DFT results

formula, space group, case, theory, remark, result
Ba2PdGa, R3m, -, hybrid DFT (HSE06), -, formation energy -0.59 eV per atom
CuPSe, Pnma, -, LAK, doubtful: it includes the strain energy of another functional's geometry, formation energy -0.18 eV per atom
SnSb2As, Pmm2, -, hybrid DFT (HSE06), doubtful: the cell and its end members may not have kept one structure, energy of mixing from SnSb3 and SnAs3 in the Pmm2 structure 11.73 meV/atom
ordered In0.5Ga0.5As, Cm, "biaxial ε_∥ = +0.75%, (001) plane", DFT (r2SCAN), without LO-TO splitting, highest zone-center phonon frequency 248 cm⁻¹